Li2MnF6 in #163, [0001] axis strained uniaxially by +3% by PBEsol+U → magnetic moment 0.33 μB per atom
K2NiF4-type Sr2CrO4, under 6 GPa pressure by r2SCAN+rVV10 → magnetic moment 0.29 μB per atom